WMoSi4 (space group Cmmm), (100) surface, 11.2 Å film by PBEsol → vacuum work function 4.6 eV